First-principles data

[DFT (r2SCAN)] Mo₃TaNb₂ (space group #99): ΔH_f = -0.13 eV/atom
[DFT (PBEsol)] Sr2SnO2SeS (space group Cm): ΔH_f = -1.95 eV/atom
[PBEsol+D3(BJ)] Al₂PBi (space group #122): ΔH_f = -0.13 eV/atom
[MS2] AlZnCuSe₃ (space group #8) (remark: doubtful: it includes the strain energy of another functional's geometry): ΔH_f = -0.63 eV/atom
[optB88-vdW] PtPdBa₈P₂ (space group #12) (remark: doubtful: it includes the strain energy of another functional's geometry): ΔH_f = -0.73 eV/atom
[r2SCAN-L] Fe₆BGe₂ (space group #189) (remark: doubtful: it includes the strain energy of another functional's geometry): ΔH_f = -0.13 eV/atom
[DFT (r2SCAN)] MgSiPBi (space group #24): ΔH_f = -0.14 eV/atom
[vdW-DF2] BiRb₃Se₄ (space group #217): ΔH_f = -0.96 eV/atom
[hybrid DFT (HSE06)] Sn2Si3Ge3 (space group Pm): ΔH_f = 0.12 eV/atom
[DFT (PBEsol)] ZnMg₂O₃ (space group #63): ΔH_f = -2.27 eV/atom
[r2SCAN+rVV10] ZnHgCd₂Te₄ (space group #25): ΔH_f = -0.42 eV/atom
[DFT (PBEsol)] Ga₄Pb₃BaO₁₀ (space group #1): ΔH_f = -1.71 eV/atom
[PET-OMAD-S (machine-learned potential)] Pb₂SnSSe₂ (space group #164): ΔH_f = -0.51 eV/atom
[r2SCAN+SOC] In5P2As2Sb (space group R3m): ΔH_f = -0.33 eV/atom
[PET-MAD-S 1.6 (machine-learned potential)] Sr2SnSiGe (space group Pm): ΔH_f = -0.59 eV/atom
[hybrid DFT (HSE06)] GaNi₂Zr₂ (space group #65) (remark: doubtful: it includes the strain energy of another functional's geometry): ΔH_f = -0.55 eV/atom